Simulation summary

Task: estimate the PBEsol result for Cu on the Ni site at the (101) twin boundary in MnP-type NiSi (A = 1.01 nm² per solute) (remark: not checked against measurements).
Answer: segregation energy at the most stable site, relative to a substitutional site in bulk NiSi (negative = favorable segregation) -0.45 eV

Q: What does scalar-relativistic CCSD(T) give for an isolated pair of neutral V and Te atoms (lowest electronic state found, relative to the separate atoms) (remark: not checked against measurements)?
A: The interaction energy at a separation of 0.9 Å is 259.4 eV, the interaction energy at a separation of 1 Å is 173.1 eV, the interaction energy at a separation of 1.1 Å is 114.9 eV, the interaction energy at a separation of 1.2 Å is 74.84 eV, the interaction energy at a separation of 1.3 Å is 49.38 eV and the interaction energy at a separation of 1.4 Å is 32.31 eV.

Q: What does r2SCAN give for the B20 CoSi(001) / 7 atomic planes of Ti-terminated rock-salt TiN(111) / B20 CoSi(001) junction (layers given from bottom to top, coincidence supercell of 5:12:5 surface cells, strain ≤ 2.4%, close-packed directions rotated by 7° then 7° from one crystal to the next) (remark: this method missed its lab check; an idealized interface)?
A: The Wad (TiN/upper CoSi) is 3.91 J/m².

Q: What does r2SCAN on r2SCAN+rVV10 geometries give for an F atom (bonded to 2 Zn of the surface) of reacted F2 (split into F (on Ga and Zn) and F (on Zn)) on InGaZnO4 (amorphous, bare surface) (at a coverage of 0.86/nm²) (remark: one small patch, and a learned potential made the glass; other products may be lower)?
A: The ground-state Bader charge of F is -0.76 e, the Bader charge on F in the core-hole state, including the charge of the hole is -0.03 e and the change in adsorbate Bader electron population from the ground state to the core-hole state (overestimates electron transfer) is 0.26.